Computed values

Compound, Space group, Functional, Result
Sr2Au3Sn, Pmm2, r²SCAN, width of the hyperbolic region 0.00 eV; average interband contribution to Im(ε) in the 800–2500 nm range 23
Ba₂PtAuN, P4/mmm, r²SCAN+rVV10, ρλ along the worst axis 25.9 ×10⁻¹⁶ Ω m²
K₂Mo₄O₁₃, P1̄, r²SCAN shifted to the HSE06 gap, "refractive index at 589 nm for light polarized at 11° to b 2.06; n (λ = 589 nm, E at 34° to a) 2.10; 589 nm refractive index for polarization 52° off the c-axis 2.11"
TlNiInCl₆, P312, r²SCAN+U+rVV10, electron DOS effective mass 9.6 m_0; conduction band effective density of states N_c at 300 K 7.4e+20 cm^-3; separation between the lowest conduction band and the next one of the same spin 0.00 eV; hole effective mass 1.1 m_0; density-of-states mass m_d* for holes 1.7 m_0; effective density of states in the valence band at 300 K 5.7e+19 cm^-3
Pt₁₂ZnIn₃, P4/mmm, r²SCAN, nearest-neighbour Pt–Pt distance 2.74 Å; minimum Pt–Zn interatomic distance 2.74 Å; minimum Pt–In interatomic distance 2.82 Å
LaTaB₄, P6/mmm, r²SCAN, L* (CIELAB colour) 78; redness (a*) 2; b* coordinate in CIELAB colour space -2; C*_ab 3
CaYRh₂Ga, Imm2, r²SCAN, N_3d(E_F) of Ca in states/(eV·Ca atom) 0.18; N_4d(E_F) of Y in states/(eV·Y atom) 0.60; N_4d(E_F) of Rh in states/(eV·Rh atom) 0.33; N_4s(E_F) of Ga in states/(eV·Ga atom) 0.037; N_4p(E_F) of Ga in states/(eV·Ga atom) 0.48
Ni₂CuBi₄, Cmcm, r²SCAN+rVV10, L* (CIELAB colour) 77; redness (a*) 2; b* coordinate in CIELAB colour space -1; C*_ab 3
Ba3LuRuIrO9, P63mc, r²SCAN, theoretical smallest valence-to-conduction band separation at the same k-point 0.27 eV; theoretical E_g^SOC 0.25 eV
Na₃AmF₈, I4/mmm, r²SCAN shifted to the HSE06 gap, "theoretical energy difference ΔE (absorption onset minus band gap) 0.87 eV; E_onset (direct absorption, α = 10/μm) 3.39 eV; α_dir(589 nm) 0.00 per μm; photovoltaic efficiency limit of a 0.5 μm film from direct optical transitions 6.0 %"
NbV2B6, P6/mmm, r²SCAN, nearest-neighbour B–B distance 1.70 Å; minimum V–B interatomic distance 2.34 Å; minimum Nb–B interatomic distance 2.37 Å
SrAgTeF, P4/nmm, r²SCAN, shear elastic modulus 23.1 GPa; Young's modulus 60.4 GPa; Poisson's ratio 0.30; mass per unit volume 6.24 g/cm³; inverse volume compressibility 50.8 GPa; Ranganathan–Ostoja-Starzewski anisotropy index 0.46
NaPaP₂, R3̄m, r²SCAN, E_form -1.0 eV atom⁻¹
Mn₂MoGe, I4/mmm, r²SCAN, E_form 0.0 eV atom⁻¹
TaWB₃, Cmcm, r²SCAN, shear elastic modulus 219 GPa; Young's modulus 540 GPa; Poisson's ratio 0.23; mass per unit volume 13.7 g/cm³; inverse volume compressibility 334 GPa; Ranganathan–Ostoja-Starzewski anisotropy index 0.16
NaTlTiF₆, P312, r²SCAN shifted to the HSE06 gap, "E_onset (direct absorption, α = 1/μm) 5.10 eV; theoretical energy difference ΔE (absorption onset minus band gap) 0.13 eV; E_onset (direct absorption, α = 10/μm) 5.25 eV; α_dir(589 nm) 0.00 per μm; photovoltaic efficiency limit of a 0.5 μm film from direct optical transitions 0.0 %"
K₂Tl₃InBr₆, C2/m, r²SCAN+rVV10, electron effective mass m_e* along the b direction 0.30 m_0; conduction-band effective mass along c 0.31 m_0; effective mass of electrons normal to the (100) plane 1.4 m_0
CsNiCoCl₆, P312, r²SCAN+U+rVV10 shifted to the HSE06 gap, n_⊥c (λ = 589 nm) 1.93; n_c(589 nm) 1.87
CsAgZrSe₂S, P2₁/m, r²SCAN+rVV10, minimum Zr–S interatomic distance 2.50 Å; minimum Ag–S interatomic distance 2.59 Å; minimum Ag–Se interatomic distance 2.60 Å; minimum Zr–Se interatomic distance 2.74 Å; minimum Cs–S interatomic distance 3.53 Å
RbCuF5, P4/mmm, r²SCAN, ΔE to next VB (same spin) 0.08 eV
CaThP2, R-3m, r²SCAN+rVV10, shear elastic modulus 49.0 GPa; Young's modulus 121 GPa; Poisson's ratio 0.23; mass per unit volume 5.45 g/cm³; inverse volume compressibility 74.9 GPa; Ranganathan–Ostoja-Starzewski anisotropy index 0.35
LaSiP3, Pna21, r²SCAN, electron DOS effective mass 1.3 m_0; conduction band effective density of states N_c at 300 K 3.8e+19 cm^-3; energy separation to the next conduction band 0.00 eV; hole effective mass 2.5 m_0; density-of-states mass m_d* for holes 4.2 m_0; effective density of states in the valence band at 300 K 2.1e+20 cm^-3
CaTiPt2Zn, I-4m2, r²SCAN, elastic constant C11 129 GPa; elastic constant C12 92.0 GPa; elastic constant C13 104 GPa; elastic constant C33 193 GPa; elastic constant C44 21.7 GPa; elastic constant C66 44.6 GPa
Ca₂Ga₂GeO₇, P2₁, r²SCAN, effective mass of electrons 0.41 m_0
Na2UO2Se2, C2/m, r²SCAN, valence-band separation E_v1 − E_v2 0.42 eV
potassium calcium niobate, P2₁/m, r²SCAN, minimum Nb–O interatomic distance 1.76 Å; minimum Ca–O interatomic distance 2.30 Å; minimum K–O interatomic distance 2.73 Å
BiFe(BO₃)₂, R3̄, r²SCAN+U, E above hull 11 meV per atom; mass per unit volume 5.85 g/cm³; DFT+SOC formation energy -2.079 eV atom⁻¹
Rb₃Re₂OBr₁₀, I4/mmm, r²SCAN+rVV10, cell volume per atom 31 Å³/atom
C₂H₈N₁₀O₂, P2₁/c, r²SCAN+rVV10, cell volume per atom 8 Å³/atom
ScHf₃Zr₄N₈, R3̄m, r²SCAN, visible light transmittance of a 10 nm film 68 %; width of the hyperbolic region 0.00 eV; average interband contribution to Im(ε) in the 800–2500 nm range 22
magnesium metal, R3̄m, r²SCAN, elastic constant C11 68.2 GPa; elastic constant C12 29.6 GPa; elastic constant C13 21.5 GPa; elastic constant C33 73.0 GPa; elastic constant C44 21.8 GPa; elastic constant C14 0.1 GPa
Mg₄GaSn₃, Pmm2, r²SCAN, E_form -0.1 eV atom⁻¹